Q: What does rev-vdW-DF2 on r2SCAN+rVV10 geometries give for Sc single atom on defective free-standing 1H-MoTe₂ monolayer with one missing Mo atom (remark: not checked against measurements; leaving the opening costs more)?
A: The barrier to pass through the sheet from its deepest site is 4.39 eV.

Q: What does r2SCAN molecular dynamics give for the recoil ejection of HfF from the surface of rearranged form of amorphous HfO2 with F, then modified (added HF: 1.7 per nm²) (HfF kicked as a whole normal to and out of the surface, 4 Hf-F and 1 Hf-O bonds to the surface, Hf lying 1.84 Å below the top atom, 1.19 nm² lateral cell, 0 K) (remark: not checked against measurements; a learned potential made the glass)?
A: The outward kinetic energy left to the HfF4 once it has escaped (estimated after a recoil of 12.9 eV) is 1.40 eV, the outward kinetic energy left to the HfF4 once it has escaped (estimated after a recoil of 17.23 eV) is 5.42 eV and the outward kinetic energy left to the HfF4 once it has escaped (estimated after a recoil of 28.71 eV) is 17.54 eV.